DFT results

The reaction Mo(MeCp)(CO)2(NO) → MoC8H7NO3* (in which the surface's Si-Si bond parts; Mo(MeCp)(CO)2(NO) = dicarbonyl(methylcyclopentadienyl)(nitrosyl)molybdenum) on Si(100)-(2×1) with H-Si-Si-H surface dimers (one H per dimer atom) (1.18 nm² supercell) was studied in r2SCAN+rVV10 (remark: not checked against measurements; other bonds change too), where its energy of the adsorbed products relative to the separated reactants equals -0.89 eV. The reaction Ti(NMe2)4 → TiC8H24N4(H)* (in which the surface's O-H bond parts, with what it took from the surface in brackets; Ti(NMe2)4 = tetrakis(dimethylamido)titanium) on amorphous Al₂O₃ film surface with an areal OH density of 7.2/nm² (1.11 nm² supercell) was studied in ωB97M-V//r2SCAN+rVV10 (remark: not checked against measurements; one patch of a glass that a learned potential made; the slab has a lower form), where its energy of the adsorbed products relative to the separated reactants equals -2.18 eV. the reaction MoH2(cyclo[CCHCHCHCH])(Cp)* → MoH2(Cp)* + cyclo[CCHCHCHCH]* on Mo(321) was studied in RPBE//rev-vdW-DF2 (remark: this method puts whole depositions too far uphill), where its energy change of the surface reaction, each species adsorbed on its own equals -0.90 eV. Within r2SCAN+rVV10//rev-vdW-DF2, W(OH)Cl₄* → WOCl₄* + H* on the Si-terminated tetragonal WSi₂(112) surface (remark: this method puts whole depositions too far uphill; the surface itself rearranges) is found to have an energy change of the surface reaction, each species adsorbed on its own of -0.35 eV. The reaction RuCp2 → C10H9Ru* + H* (by C-H scission; RuCp2 = bis(cyclopentadienyl)ruthenium) at a full inhibitor layer of pyridine (bound by pyridine → pyridine*; 2.5 per nm²), less one molecule per cell, on clean Ru(0001) surface (1.57 nm² supercell) was studied in r2SCAN+rVV10 (remark: not checked against measurements), where its energy of the adsorbed products relative to the separated reactants equals -1.22 eV. Within rev-vdW-DF2, the decomposition of chemisorbed or physisorbed CH₄ to surface-bound CH₃ and H on Al/Ni-terminated NiAl(110) (remark: not checked against measurements) is found to have an energy change of the surface reaction, each species adsorbed on its own of 0.58 eV. The reaction Be (adatom) + Ga (top layer) → Be (top layer) + Ga (adatom) (an adatom's exchange into the top layer) on adsorbate-free GaN(112̄0) (1.14 nm² surface cell) was studied in RPBE//r2SCAN+rVV10 (remark: not checked against measurements), where its net energy change on reaction, ΔE equals -2.02 eV. the reaction H2O* + Cl* → HCl* + OH* on Al-terminated Al3Ta(110) was studied in r2SCAN+rVV10//rev-vdW-DF2 (remark: not checked against measurements), where its energy change of the surface reaction, each species adsorbed on its own equals 0.48 eV. Within HSE06-D3(BJ)//r2SCAN+rVV10, the reaction MoCl5 → MoCl4* + Cl* at a full inhibitor layer of acetic acid (bound by AcOH + OH* → C2H3O2* + H2O; 5.7 per nm²), less one molecule per cell, on native cobalt oxide, modelled as wurtzite CoO(0001) with 5.7 bridging OH/nm² (1.40 nm² supercell) (remark: not checked against measurements; in the adsorbed product the ligand only bridges to the surface; other bonds change too) is found to have an energy of the adsorbed products relative to the separated reactants of -3.18 eV. Ir(CH₂CHCHCH₂)* + O* -> Ir(CH₂CHCCH₂)* + OH* on Ir (211) was studied in optB88-vdW//rev-vdW-DF2 (remark: this method puts whole depositions too far uphill), where its energy change of the surface reaction, each species adsorbed on its own equals 0.46 eV. Within optB88-vdW//rev-vdW-DF2, the reaction chain-C6* → CCCCC* + C* on Al-terminated θ-CuAl2(001) (chain-C6: a chain of bare carbon atoms) (remark: not checked against measurements; the surface itself rearranges) is found to have an energy change of the surface reaction, each species adsorbed on its own of -0.07 eV. Within PBE0-D3(BJ) on r2SCAN+rVV10 geometries, the reaction In-O + H2O → In-OH + H-O of one molecule with one In-O bond in amorphous phase of In₂O₃ (avg. over 3 typical bond sites) (remark: the same calculation in r2SCAN+rVV10 missed its lab check on reaction energies; a learned potential made the glass; the search is unsure in glasses with a metal; many such bonds gave no path; at some sites the attacked bond doesn't fully break; at some sites it includes a lasting rearrangement of the glass) is found to have a ΔrE relative to the infinitely separated molecule and glass, negative if exoergic of 0.53 eV.